Formula & Functional & Energy relative to the constituent binaries [meV per atom] \\
\hline
2H-C layer 10 µm thick doped at 2×10¹⁵ cm⁻³ & DFT (PBEsol) & 22.8 \\